NaAg₂Cl₃ in I4/mmm, tetragonal by PBEsol (remark: without LO-TO splitting) => highest optical phonon frequency at Γ 198 cm^-1
ordered Si₀.₅Ge₀.₃₇₅Sn₀.₁₂₅ in Cm, monoclinic, -3% equibiaxial strain in (001), other strain components zero by r2SCAN (remark: without LO-TO splitting) => highest optical phonon frequency at Γ 526 cm^-1
GaBr₂I in P6₃/mmc, hexagonal, -1.5% equibiaxial strain in (112̄0), other strain components zero by r2SCAN (remark: without LO-TO splitting) => highest optical phonon frequency at Γ 205 cm^-1
Zr₆GaZn in P6̄m2, hexagonal by PBEsol (remark: without LO-TO splitting) => highest optical phonon frequency at Γ 221 cm^-1